Simulation summary

According to optB88-vdW//rev-vdW-DF2, *SiI3N(CH3)2 → *N(CH3)2 + *SiI3 on the Si-terminated (112) facet of tetragonal-phase WSi2 (remark: not checked against measurements) has a reaction energy (each species adsorbed separately) of -1.22 eV.
According to r2SCAN+rVV10//rev-vdW-DF2, tetragonal Pd8Al21 (I4_1/a, no. 88) (remark: counts from a falsely ferromagnetic state of an element) has a harmonic enthalpy of formation at 298 K of -0.549 eV/atom.